crystal & symmetry & case & theory & remark & result \\
\hline
Mn3WO6 (manganese tungsten oxide) & R-3 & neutral O self-interstitial, 40-atom cell & r²SCAN & not the ground state & total spin moment ms of the cell 58 μ_B; maximum site-projected spin moment 4.327 μ_B \\
BaGaGeH & P3m1 & (11-20) surface, 8.6 Å film & HSE06 & - & electron affinity χ 2.89 eV \\
(100) Ga5As4Sb surface & I-4 & 18.2 Å film & LDA & doubtful: it includes the strain energy of another functional's geometry & E_surf 1.04 J m⁻² \\
AlGa5As3Sb3 & Pm & neutral Al antisite on the Ga site (site 5 of 5), 24-atom cell & HSE06 & - & theoretical widest DOS gap near the Fermi level EF 0.370 eV; theoretical ε(lowest unoccupied) − ε(highest occupied) 0.370 eV \\